Simulation summary

SbB$_{3}$O$_{6}$ [P2$_{1}$3, No. 198] by DFT-HSE06 → enthalpy of formation -2.19 eV/atom
La$_{4}$Al$_{2}$O$_{9}$ [P2$_{1}$/c, No. 14] by DFT-HSE06 → enthalpy of formation -3.48 eV/atom
Na4F [R-3m] by DFT-r2SCAN → enthalpy of formation -1.12 eV/atom
V$_{3}$W [Fm$\bar{3}$m, No. 225] by DFT-r2SCAN → enthalpy of formation -0.05 eV/atom
Bi$_{8}$TiF$_{6}$ [P1, No. 1] by DFT-r2SCAN → enthalpy of formation -1.61 eV/atom
Zr$_{4}$Zn$_{3}$ [P6/mmm, No. 191] by DFT-r2SCAN → enthalpy of formation -0.26 eV/atom
Sc$_{3}$ZrC$_{3}$N [Pm$\bar{3}$m, No. 221] by DFT-r2SCAN → enthalpy of formation -0.90 eV/atom
rock-salt niobium nitride by DFT-r2SCAN → enthalpy of formation -1.11 eV/atom; vs experiment: NbN (phase not stated): formation enthalpy -59 kcal/mol (298 K)
alpha-carbon tetrafluoride [C2/c, No. 15] by optB86b-vdW → enthalpy of formation -1.93 eV/atom
Ti$_{2}$VO$_{6}$ [P4$_{2}$/mnm, No. 136] by r²SCAN+U → enthalpy of formation -3.00 eV/atom
NaCaTiTaO$_{6}$ [P2$_{1}$, No. 4] by DFT-r2SCAN → enthalpy of formation -3.17 eV/atom
Re$_{3}$CN [R3m, No. 160] by DFT-r2SCAN → enthalpy of formation -0.01 eV/atom
La$_{3}$Sc(BO$_{3}$)$_{4}$ [P$\bar{1}$, No. 2] by DFT-r2SCAN → enthalpy of formation -3.29 eV/atom
PaAl$_{2}$Ge [P4/mmm, No. 123] by DFT-r2SCAN → enthalpy of formation -0.33 eV/atom
NpNbO$_{6}$ [R$\bar{3}$, No. 148] by DFT-r2SCAN → enthalpy of formation -2.63 eV/atom
MgPdO$_{3}$ [C2/m, No. 12] by r²SCAN+rVV10 → enthalpy of formation -1.51 eV/atom